First-principles data

YScTe3 [P21/m], (010) surface, 4.2 Å film | HISS+SOC | theoretical band gap 2.25 eV
Na1 Po1 Se2 [I4_1/amd], neutral antisite selenium on the sodium sublattice, calculated in a cell of 32 atoms | DFT (r2SCAN) (remark: doubtful) | density of states within about 0.4 eV of the Fermi level 0.235 states/eV per atom
Ca1 Ga1 Rh1 Sr1 [R3m], (11-20) surface, film 10.6 angstroms in thickness | hybrid DFT (HSE06) (remark: doubtful: it includes the strain energy of another functional's geometry) | surface energy 0.72 J/m2
ZrTa3Ir4Si4 [Pm] | DFT (r2SCAN) | density of states within about 0.4 eV of the Fermi level 0.382 states/eV per atom
Nb2 Pd1 S4 Se2 [C2/m] | rVV10 (remark: without LO-TO splitting) | highest zone-center phonon 357 cm-1
tetragonal PTO, silicon-on-oxygen substitution (1-fold site), 1-in-18 replacement | DFT (r2SCAN) | theoretical gap between filled and empty levels 0.495 eV
LaPtAuSi2 [P4/nmm] | AM05 (remark: doubtful: it includes the strain energy of another functional's geometry) | formation energy -0.99 eV/atom
As3 Ga3 In2 Sb2 [Cm], (010) surface, film 4.2 angstroms in thickness | DFT (r2SCAN) | surface energy 0.44 J/m2
Bi2 S4 Sr3 Te2 [R-3m], neutral antisite bismuth on the tellurium sublattice, calculated in a cell of 33 atoms | optB88-vdW (remark: doubtful: the moment doesn't fit the electron count, so bands are partly filled on this k-mesh) | net spin moment of the cell 0.551 μB | largest spin moment on one atom 0.128 μB
Hf6 In2 N1 [P-3m1] | rev-vdW-DF2 | density of states within about 0.4 eV of the Fermi level 0.863 states/eV per atom
ordered Mg1.5Zn0.5Au [P4/mmm] | AM05 | density of states within about 0.4 eV of the Fermi level 0.288 states/eV per atom
Cu1 Hf4 P1 [P4/mcc], (101) surface, film 8.1 angstroms in thickness | DFT-PBEsol | work function 3.69 eV
Co1 P1 Ta4 [P4/mcc], (101) surface, film 3.8 angstroms in thickness | DFT-PBEsol | density of states within about 0.2 eV of the Fermi level 1.008 states/eV per atom
Cu1 Pt2 Si2 Sr1 [P-3m1], (10-10) surface, film 14.4 angstroms in thickness | mBEEF | density of states within about 0.2 eV of the Fermi level 0.433 states/eV per atom
Ag1 Cu1 Sr1 [I-4m2] | DFT-PBEsol | bulk modulus 51 GPa
InAl2P2Sb [Imm2], (010) surface, 12.4 Å film | PBEsol+D3(BJ) | electron affinity 4.22 eV